Simulation summary

According to r2SCAN, a Ga atom (bonded to 4 O; 3.62 Å from the defect) at interstitial H (charge -1; as H on metal; nearest metals Zn at 1.6 Å, Zn at 1.7 Å, In at 3.2 Å, In at 3.4 Å and Zn at 3.4 Å) in low-density amorphous InGaZnO₄ (5.53 g/cm³) (remark: not checked against measurements; a learned potential made the glass; usually not the lowest form at this charge; without the cell's charged background, about 0.2 eV higher per unit of positive charge; with the core hole its sign may differ) has an initial-state Ga 1s core-level binding energy shift relative to the Ga average in the defect-free film of -0.49 eV and an initial-state Ga 1s core-level binding energy shift relative to the same atom in the defect-free structure of -0.33 eV.